DFT results

gaseous AuCl(PMe3)⁻, doublet, in loosely held pieces, anion of: chloro(trimethylphosphine)gold by ωB97X-D3(BJ) (remark: the ion is at best metastable) => q_Hirshfeld(Au) -0.32 e, q_Hirshfeld(Cl) -0.50 e, spin population (Hirshfeld) of the gold atom 0.81, spin population (Hirshfeld) of the chlorine atom 0.15
gaseous AuCl3, name: gold trichloride by ωB97X-D3(BJ) => q_Hirshfeld(Au) 0.56 e, algebraically smallest Hirshfeld charge of an individual chlorine atom -0.24 e, most positive Hirshfeld charge on a single Cl atom -0.08 e